cubic perovskite SrCrO3
functional: r2SCAN
remark: doubtful
N(E) within ~0.4 eV of E_F: 0.566 states/eV per atom

KNa3In2Al2 intermetallic in P-4m2, point defect Tl_In (site 2 of 2), on 1 of 8 sublattice sites
functional: PBEsol
cell length a: 5.137 Å
c: 7.323 Å
avg. dopant–NN distance (8 neighbors): 3.205 Å
relative variation of the volume per atom: 0.426 %

Pb in Fm-3m
functional: PBEsol
cell length a: 4.924 Å
mass density: 11.53 g/cc
mean NN distance: 3.482 Å
Pb–neighbour distance averaged over the 12 closest atoms: 3.482 Å
experimental value: a = 4.94 Å (fcc, 293 K), density 11.34 g/cm³ (at STP)

(001) beta-SbO2 surface, 9.1 Å thick film
functional: PBEsol
surface energy per unit area: 1.2 J/m^2

TiSiN2O in Cc, neutral point defect Vac_O, vs. pure elements, 40 atoms/cell
functional: r2SCAN
defect formation enthalpy ΔH_f: 5.9 eV

LiSrAlIn2P4 in P-42m
functional: PBEsol
remark: doubtful
hole conductivity effective mass (directional harmonic mean): 0.924 m_0

Fe in Fm-3m, neutral point defect Vac_Fe, calculated in a cell of 27 atoms
functional: LDA
N(E) within ~0.4 eV of E_F: 1.640 states/eV per atom
total spin moment per cell: 0.051 μB
maximum atom-resolved spin moment: 0.017 μB

Ti3MoAl8 intermetallic in Amm2, neutral point defect C_i, calculated in a cell of 36 atoms
functional: PBEsol
N(E) within ~0.4 eV of E_F: 0.552 states/eV per atom